{"compound": "silicon carbide (SiC)", "space_group": "P63mc", "system": "Cr_Si at a 30° Si-core Shockley partial on the (0001) basal plane, 4H polytype, Burgers vector 1/3⟨1-100⟩, line along ⟨11-20⟩, glide plane (0001), core structure: glide set, with its core atoms paired along the line, one defect per 12.3 Å of line", "method": "r²SCAN", "nearest-neighbor distance of Cr in bulk, q = 0 [Å]": 1.95, "Löwdin charge of Cr in the bulk, charge state 0 [e]": 1.12, "Hirshfeld μ(Cr), bulk site, charge state 0 [μ_B]": 1.94, "bulk defect relaxation volume (q = 0) [Å³]": 3.0}